DFT results

Calculations on GdPu2H8 (Immm) with r²SCAN yield a partial DOS of Gd 5d states at E_F per eV and Gd atom of 0.14, a partial DOS of Gd 4f states at E_F per eV and Gd atom of 0.027, a partial DOS of Pu 6d states at E_F per eV and Pu atom of 0.12, a partial DOS of Pu 5f states at E_F per eV and Pu atom of 1.42 and a partial DOS of H 1s states at E_F per eV and H atom of 0.008.